First-principles data

rev-vdW-DF2 gives scission of surface-bound CH3C(O)NC into surface-bound CH3CO and CN on Ru(0001) (remark: not checked against measurements) a ΔEr (each adsorbed species calculated separately) of 0.11 eV.